Calculated properties

HSE gives Mg incorporated on the Y sublattice in monoclinic YSc3Se6 (space group P2_1/m) a transition level above valence band (0/-1) of 0.03 eV and a transition level below conduction band (0/-1) of 1.14 eV.
HSE gives the (101) surface of tetragonal SiS2 (space group I-42d) (ending in half a plane of S over S and Si, from the bulk band edges) an ionization energy of 8.6 eV.
r²SCAN predicts that the neutral O vacancy in rhombohedral Lu6WO12 (space group R-3) (18f position, fractional coordinates 0.03, 0.18, 0.89, oxygen-rich environment) has a unrelaxed formation energy of 6.64 eV and a change of net moment of 0.0 μB.
HSE predicts that a random alloy of Zn0.25Mg0.75V2O4 (space group I4_1/a) has a calculated band gap of 2.8 eV.